## β-B2O3 (space group Cmc21), compare: structure
PBEsol against the same structure results
PBEsol total energy minus that of the lower structure in the attempt's report: -33 meV per atom

## tetragonal AlGaMn$_2$ (space group P4/mmm)
r²SCAN results
ρ: 6.14 g/cm³
formation energy with respect to competing phases: -2 meV per atom
cohesive energy (E$_{coh}$): 3.51 eV/atom
density of states at the Fermi level: 0.33 per eV per atom

## VRuAs (space group P-62m)
r²SCAN results
lowest zone-center optical phonon frequency: 120 cm⁻¹
highest Γ-point phonon frequency without LO–TO splitting: 306 cm⁻¹

## orthorhombic TaSi (space group Cmcm)
r²SCAN results
ΔE$_f$: -0.44 eV/atom

## triclinic VCu$_2$O$_3$ (space group P$\bar{1}$)
r2SCAN+U results
maximum on-site magnetic moment: 1.42 μB
spontaneous magnetization: 0.00 T
lowest energy among non-FM spin configurations, referenced to FM: -37 meV per magnetic atom

## rhombohedral Be$_6$Mn$_{23}$ (space group R3m)
r²SCAN results
net magnetization: 0.00 μB/atom

## monoclinic OsLaO$_4$ (space group P2$_1$/c)
r²SCAN results
ΔE$_f$: -2.30 eV/atom

## tetragonal TiNiBaO$_4$ (space group I4/mmm)
r2SCAN+U results
V/N: 12.0 Å³ per atom

## triclinic Nb$_7$C$_2$ (space group P$\bar{1}$), non-spin-polarized
r²SCAN results
ρ: 8.02 g/cm³
cohesive energy (E$_{coh}$): 7.06 eV/atom
density of states at the Fermi level: 0.565 per eV per atom

## monoclinic TcFe$_2$O$_5$ (space group C2/c)
r2SCAN+U results
calculated bandgap energy: 1.38 eV

## triclinic Cu$_2$GeO$_5$ (space group P$\bar{1}$)
r²SCAN results
ΔE$_f$: -1.00 eV/atom

## tetragonal CuNa$_2$SiO$_4$ (space group P4$_2$/m)
r2SCAN+U results
ΔE$_f$: -2.08 eV/atom

## MnZnSb2 (space group P21/c)
r2SCAN+rVV10 results
ρ: 6.33 g/cm³
cohesive energy (E$_{coh}$): 2.71 eV/atom
density of states at the Fermi level: 0.068 per eV per atom

## ScMnSi (space group Pnma)
r²SCAN results
V/N: 16.6 Å³ per atom

## monoclinic CdNa$_2$SiO$_4$ (space group Pc)
r²SCAN results
net magnetization: 0.00 μB/atom

## orthorhombic Sc$_2$CaO$_4$ (space group Pnma)
r2SCAN+rVV10 results
bulk modulus B: 161 GPa